{"compound": "Co2Cu3Al3", "space_group": "Pmmm", "method": "LDA", "remark": "doubtful: it includes the strain energy of another functional's geometry", "formation energy [eV per atom]": -0.25}
{"compound": "RuAuCu4", "space_group": "Pmmm", "method": "GGA-PBEsol", "formation energy [eV per atom]": 0.16}
{"compound": "calcium titanium sulfide", "space_group": "Pm-3m", "method": "TASK", "remark": "doubtful: so small a gap may close between the k-points", "calculated band gap [eV]": 0.04}
{"compound": "cubic bismuth pyrostannate", "method": "HSE06", "volume [Å³ per atom]": 13.6}
{"compound": "Sc3Cu4", "space_group": "I4/mmm", "system": "+1.6% biaxial strain in the (001) plane", "method": "r²SCAN", "lattice constant a [Å]": 3.345, "lattice constant c [Å]": 20.64, "density [g/cm³]": 5.593, "mean distance to the nearest neighbour [Å]": 2.685, "shortest distance from Sc to its first shell of neighbours [Å]": 2.680, "longest distance from Sc to its first shell of neighbours [Å]": 2.751}
{"compound": "SrScAgSSe2", "space_group": "Cmcm", "method": "evGW@r²SCAN", "calculated smallest direct gap [eV]": 3.131}
{"compound": "MnCo", "space_group": "Pm-3m", "system": "+4.5% uniaxial strain along [001]", "method": "GGA-PBEsol", "volume [Å³ per atom]": 11.2}
{"compound": "Fe2Pt3Ni2", "space_group": "Cm", "method": "PBEsol+DMFT", "largest lasting moment of a d shell in the paramagnet [μB]": 2.719, "largest instantaneous moment of a d shell [μB]": 2.892}
{"compound": "Ru3Ir2Co7", "space_group": "P3m1", "method": "r²SCAN", "formation energy [eV per atom]": 0.10}
{"compound": "Ba3SiAlSn2", "space_group": "Imm2", "system": "constrained to the Ba3GaAlSn2 lattice", "method": "GGA-PBEsol", "density of states within about 0.2 eV of the Fermi level [states/eV per atom]": 0.529, "shear modulus (Hill average) [GPa]": 20.46, "Young's modulus (Hill average) [GPa]": 50.26, "Poisson's ratio (Hill average)": 0.228, "longitudinal speed of sound in a polycrystal [km/s]": 3.439, "transverse speed of sound in a polycrystal [km/s]": 2.041}
{"compound": "ZrV2C2", "space_group": "Immm", "method": "PET-MAD-S 1.6 (machine-learned potential)", "volume [Å³ per atom]": 12.5}
{"compound": "Mn3FePt2", "space_group": "P4/mmm", "method": "GGA-PBEsol", "density of states within about 0.2 eV of the Fermi level [states/eV per atom]": 0.780, "spin polarisation near the Fermi level [%]": 31.02, "largest spin moment on one atom [μB]": 3.630, "orbital moment of the most magnetic element [μB]": 0.034}